Computed values

- C12H12BrPS (space group P-1): r2SCAN+rVV10 E(VB) − E(VB−1) 0.00 eV
- C24H26Br2Si2 (space group P-1): r2SCAN+rVV10 E(VB) − E(VB−1) 0.81 eV
- Sr2InTaO6 (space group I4/m): r2SCAN E(VB) − E(VB−1) 0.00 eV
- Ba2Ag2TeSe2 (space group C2/m): r2SCAN+rVV10 E(VB) − E(VB−1) 0.01 eV
- MgCd3Br8 (space group R-3m): r2SCAN+rVV10 E(VB) − E(VB−1) 0.00 eV
- tripotassium tetrathiovanadate (space group Pnma): r2SCAN+rVV10 E(VB) − E(VB−1) 0.05 eV
- Li3Sc2AlS6 (space group C2/m): r2SCAN E(VB) − E(VB−1) 0.01 eV
- CdCl2-type cadmium dibromide: r2SCAN+rVV10 E(VB) − E(VB−1) 0.00 eV
- Tl3PmSb2S6 (space group C2/m): r2SCAN+rVV10 E(VB) − E(VB−1) 0.01 eV
- KAt (space group Fm-3m): r2SCAN+rVV10 E(VB) − E(VB−1) 0.00 eV
- Tb3ONSe2 (space group C2/m): r2SCAN E(VB) − E(VB−1) 0.00 eV
- Fr2YInBr6 (space group Fm-3m): r2SCAN+rVV10 E(VB) − E(VB−1) 1.80 eV
- gallium orthovanadate (space group C2/m): r2SCAN E(VB) − E(VB−1) 0.02 eV
- C22H16O (space group P-1): r2SCAN+rVV10 E(VB) − E(VB−1) 0.12 eV
- MgGa2TeS6 (space group C2/c): r2SCAN E(VB) − E(VB−1) 0.05 eV
- Cs3NaPb4 (space group Cmcm): r2SCAN E(VB) − E(VB−1) 0.00 eV
- palladium monoselenide (space group P42/mbc): r2SCAN E(VB) − E(VB−1) 0.00 eV
- GeSiO4 (space group P3121): r2SCAN E(VB) − E(VB−1) 0.01 eV
- CsBePaS4 (space group P21/m): r2SCAN+rVV10 E(VB) − E(VB−1) 0.46 eV
- Mg2HgSe3 (space group Cc): r2SCAN+rVV10 E(VB) − E(VB−1) 0.01 eV
- Pd2Sc2O7 (space group Fd-3m): r2SCAN E(VB) − E(VB−1) 0.00 eV
- Fr2LiH3 (space group Cmcm): r2SCAN+rVV10 E(VB) − E(VB−1) 0.00 eV
- Na3LiTh2S6 (space group C2/m): r2SCAN E(VB) − E(VB−1) 0.00 eV
- MgAs4 (space group P41212): r2SCAN E(VB) − E(VB−1) 0.02 eV
- SiH2ClF (space group Cmc21): r2SCAN+rVV10 E(VB) − E(VB−1) 0.53 eV
- BaHCl3 (space group P21/c): r2SCAN+rVV10 E(VB) − E(VB−1) 0.00 eV
- LiRaAs (space group P63/mmc): r2SCAN+rVV10 E(VB) − E(VB−1) 0.00 eV
- Ba3ZnSb2O9 (space group P-3m1): r2SCAN E(VB) − E(VB−1) 0.00 eV
- WS8Cl6 (space group P-1): r2SCAN+rVV10 E(VB) − E(VB−1) 0.24 eV
- RaLa2F8 (space group C2/m): r2SCAN E(VB) − E(VB−1) 0.00 eV
- Ta2RhIrSn2 (space group Pm): r2SCAN E(VB) − E(VB−1) 0.00 eV
- Ba3SnS4 (space group Pmm2): r2SCAN+rVV10 E(VB) − E(VB−1) 1.17 eV